| formula | theory | remark | result |
|---|---|---|---|
| L12 VRh3(100) on top of orthorhombic Bi2GeO5(100) | r2SCAN+rVV10 | - | shortest nearest-neighbor distance across the interface 1.86 Å; interfacial dipole energy -0.41 eV |
| Pd3Ti/amorphous ZrO2 stack | r2SCAN | a learned potential made the glass | Φ_m,vac (separated metal slab) 4.262 eV; work per unit area to separate the interface without relaxation 1.870 J/m^2 |
| V(110) on Sr-ended SrHfO3(101) (orthorhombic perovskite structure) | r2SCAN+rVV10 | - | interfacial spacing d 2.35 Å |
| P21/c BaO2H2(001) on P63/mmc SrAgP(0001) | r2SCAN+rVV10 | - | work of separation W_sep 1.25 J/m^2; shortest nearest-neighbor distance across the interface 2.47 Å; interfacial dipole energy -0.55 eV |
| tetragonal SrMoO4(001) on top of tetragonal Bi2OS2(001) | r2SCAN+rVV10 | - | work of separation W_sep 0.56 J/m^2; shortest nearest-neighbor distance across the interface 2.75 Å; interfacial dipole energy -0.02 eV |
| cubic RbCl(100) on half-Heusler YPtSb(100) | r2SCAN+rVV10 with HSE06 band edges | - | valence band discontinuity ΔE_v (positive if higher in the film) -5.49 eV; conduction band discontinuity ΔE_c (positive if higher in the film) 0.16 eV |
| In0.6875Al0.3125P0.875Sb0.125/MgS0.25Se0.4375Te0.3125 heterojunction, strained to InP (110) | HSE06 + spin-orbit coupling | this method failed a lab check: barrier for electrons | conduction band discontinuity ΔE_c (positive if higher in the second layer) 0.511 eV |
| monolayer Cu2WS4 stacked on monolayer phosphorene | r2SCAN+rVV10 | - | binding energy E_b 14.38 meV Å⁻²; vdW gap width 3.336 Å; interface dipole potential step -0.012 eV |